Calculated properties

Crystal & Space group & Case & Theory & Remark & Result \\
\hline
gaseous Nb(NtBu)(OH)2 & - & name: (tert-butylimido)dihydroxoniobium & binary-encounter-Bethe (BEB) theory on G0W0 levels//ωB97X-D3(BJ) & not checked against measurements & electron collisional ionisation rate coefficient in a Maxwellian plasma with kT_e = 2 eV 8.9e-16 m³/s; electron collisional ionisation rate coefficient in a Maxwellian plasma with kT_e = 3 eV 5.9e-15 m³/s; electron collisional ionisation rate coefficient in a Maxwellian plasma with kT_e = 5 eV 3.5e-14 m³/s; electron collisional ionisation rate coefficient in a Maxwellian plasma with kT_e = 10 eV 1.7e-13 m³/s \\
the reaction Ru(tmm)(CO)3* → Ru(tmm)(CO)2* + CO* on Ru(10-15) precovered with 2.4 tmm per nm² & - & 1.69 nm² cell, tmm: trimethylenemethane & harmonic transition-state theory on optB88-vdW//rev-vdW-DF2 & the same calculation in rev-vdW-DF2 missed its lab check on clean surfaces' barriers; may be too fast, as any rise to the separated fragments isn't counted & common logarithm of the reaction probability per surface collision from the gas phase at 300 °C, layer blocking not included 0.0 \\
adsorbate-free Ir(111) & - & band of the rock of CH3 bonded to Ga (the 2nd highest in wavenumber of 3 such; 2 modes per cell) at the reacting site after the step GaMe3 → GaMe2* + Me*, simulation cell of 1.0 nm² & r2SCAN+rVV10 & such values missed their lab check in r2SCAN+rVV10; the product may have lower forms & intensity-weighted mean harmonic frequency 690 1/cm; harmonic wavenumber with deuterium substituted for hydrogen 523 1/cm \\
gas-phase abstraction from MoO2Cl2 by GeH3 to form MoO2Cl and GeH3Cl & - & - & ωB97M-V//ωB97X-D3(BJ) & - & κ_Eck at 100 °C for the highest-lying TS 1; κ_Eck at 200 °C for the highest-lying TS 1; κ_Eck at 300 °C for the highest-lying TS 1; κ_Eck at 400 °C for the highest-lying TS 1 \\
amorphous ternary oxide containing indium and gallium in a mole ratio of 2 to 1 & - & O atom (bonded to 2 In and 2 Ga; 3.26 Å from the defect) at an O vacancy holding one H (charge -1; as H on metal; the missing O was bonded to 4 In; nearest metals In at 2.0 Å, In at 2.2 Å, In at 2.4 Å, In at 2.6 Å and Ga at 3.4 Å) & HSE06 on r2SCAN geometries & such values missed their lab check; a learned potential made the glass; it may ionize in a larger cell; metals trap two of the electrons, and in HSE06 such forms are almost never as stable as charge +1; includes a lasting rearrangement of the glass & nuclear quadrupole coupling constant C_Q of ¹⁷O -2.13 MHz \\
wurtzite ZnO with indium substituted on 8.33% of cation sites and a compensating cation-vacancy concentration of 4.17% of cation sites & - & zero pressure, single Zn42In4O48 SQS realization, uniform (no nucleation or domain walls) switching through the layered hexagonal structure & HSE06 on r2SCAN+rVV10 geometries & - & calculated electronic band gap (at the transition state) 2.58 eV \\
pristine monoclinic HfO2(-111) & - & etch step *HfF + HF(g) → *HfF-F + H (on 1 O), where F is shared with Hf (HF splitting its H-F bond; once the site has reacted with 1 HF), cell area 1.31 nm² & RPBE//r2SCAN+rVV10 & not checked against measurements; a higher saddle may lie on the way; the saddle covers only a later part of the step; the saddle covers only part of the step & transition-state energy relative to the final state, ETS − EFS 0.00 eV \\
non-crystalline HfO2 layer over a non-crystalline InGaZn4O7 underlayer & - & O atom (bonded to 2 Zn at 1.97 to 2.04 Å and 1 In at 2.05 Å; 2.8 Å from the defect's centre; 5.5 Å into the amorphous InGaZn4O7 from the interface) at an O vacancy (charge +2; 5.5 Å into the amorphous InGaZn4O7 from the interface) in a stack & PBEsol ΔSCF on HSE06 geometries & atoms' shifts narrowly missed their lab check; one small model of the interface; includes a wider rearrangement of the stack & O 1s core-level shift relative to the same atom in the defect-free structure 0.44 eV; contribution of initial-state effects to the oxygen 1s XPS shift compared with the same atom without the defect 0.49 eV; final-state relaxation contribution to the O 1s BE shift vs. the same atom with no defect -0.05 eV \\
V_O + N near the interface of o-Hf0.5Zr0.5O2(100) on amorphous Al2O3 & - & at a depth of 0.0 Å in amorphous Al2O3 from interface 1 & HSE06 hybrid DFT & one site in one model; a metastable level; this method missed its lab check & Fermi energy, from the orthorhombic Hf0.5Zr0.5O2 VBM, at which charge states +3 and +2 are equally stable 1.63 eV \\
reaction ScCp2Cl* → ScCpCl* + (Cp)* on Al/Sc-terminated Al3Sc(111) precovered with 3.4 CH3CH(CH2)CH3 per nm² & - & A = 2.03 nm² & RPBE//rev-vdW-DF2 & DFT didn't follow the whole path; the reactant is unbound in this method, so this means little & activation energy (Ea) relative to the adsorbed reactant state 4.44 eV \\
elementary step Mo(N(CH3)2)4(ads) → Mo(N(CH3)2)3(ads) + N(CH3)2(ads) on an Mo(321) surface precovered by 10.8 O per nm² & - & A = 1.67 nm² & harmonic transition-state theory on optB88-vdW//rev-vdW-DF2 & the same calculation in rev-vdW-DF2 missed its lab check on clean surfaces' barriers; the barrier may be far too high, as the path may not begin at the reactant's lowest pose; the layer rearranges into a higher form than its reference, and a lower one may exist; may be too fast, as any rise to the separated fragments isn't counted & common logarithm of the reaction probability per surface collision from the gas phase at 300 °C, layer blocking not included 0.0 \\
MgO & Fm-3m & N on O's site next to a vacancy of Mg, charge -1, spin 1, about C2v symmetry, nucleus: Mg with 5 O at 2.01 to 2.09 Å and 1 N at 2.24 Å, 2.24 Å from the atom with the most spin & HSE06 hybrid DFT & the isotropic part lacks core polarization & isotropic part of the ²⁵Mg hyperfine tensor -0.46 MHz; ²⁵Mg axial hyperfine parameter b (A∥ = a + 2b) -0.92 MHz \\
Si(110), with one H on each top Si atom & - & etch step (*Si)(*SiH)Si(OH)2 + H2O2(g) → (*Si)Si(OH)3 + *SiH(OH) (H2O2 breaking the Si-Si chain bond; once the site has reacted with 1 H2O), 1.25 nm² cell & HSE06-D3(BJ)//r2SCAN+rVV10 & not checked against measurements & E(product) − E(separated reactants) -4.49 eV; energy of reaction from isolated reactants to product at the most favorable site sampled -4.66 eV \\
hydroxylated anatase TiO2(001), with 4.7 terminal OH per nm² & - & surface Ti atom (bonded to 5 O, and to O of the adsorbate; 1.6 Å below the adsorbate-free surface's top heavy atom; one of 2 alike) beside reacted MeSO3H (split into CH3O3S (on Ti) and H (on O)), coverage 0.78 per nm² & PBEsol ΔSCF on r2SCAN+rVV10 geometries & its lab check passed, but had no case like this; the real surface's full reconstruction is left out; other products may be lower; less sure for a transition metal in a compound & XPS chemical shift of Ti 2p3/2 from the substrate component 0.10 eV \\
the aqueous cleavage of the Si-C bond of SiF3-CH3 (a cluster model of a low-k organosilicate) by F⁻ & - & no further explicit waters, etchant at 1 mol/L, associative path & ωB97M-V/SMD//B3LYP-D4 & this method missed its lab check; rough, as its top isn't a saddle; B3LYP-D4 and ωB97M-V disagree, so the saddle may be misplaced; with so few waters the barrier may be far off & log10(k_Eyring/s⁻¹) per bond at 25 °C with 1 mol/L etchant -29.8; log10 k_Eyring (second order, per bond, k in L mol⁻¹ s⁻¹, dilute limit, 25 °C) -15.1 \\
the reaction SiH3N(CH3)2* → N(CH3)2* + SiH3* on Si-terminated CoSi2(111) precovered with 6.3 CH2CHCH2 per nm² & - & 1.12 nm² cell & harmonic transition-state theory on r2SCAN+rVV10//rev-vdW-DF2 & the same calculation in rev-vdW-DF2 missed its lab check on clean surfaces' barriers; the surface itself rearranges; the barrier may be too high, as the path starts above the reactants' lowest state; the layer rearranges into a higher form than its reference, and a lower one may exist; the search may have missed a lower arrangement of the layer; the barrier may be too low, as DFT didn't follow the whole path; a lower path may have been missed; may be too fast, as any rise to the separated fragments isn't counted & log₁₀ of the forward rate constant kf (s⁻¹) at 200 °C -72.1; log₁₀ of the forward rate constant kf (s⁻¹) at 300 °C -58.0; log₁₀ of the forward rate constant kf (s⁻¹) at 400 °C -48.2 \\